r²SCAN predicts that W substituting for Si at the (101) twin boundary in MnP-type NiSi (0.99 solute atoms per nm²) (remark: a lower structure may exist) has a d_min(W-Ni) of 2.40 Å, a d_min(W-Si) of 2.77 Å, a Bader charge on the tungsten solute of 0.87 e and a Δδn (normal expansion, relative to clean GB) of 0.02 Å.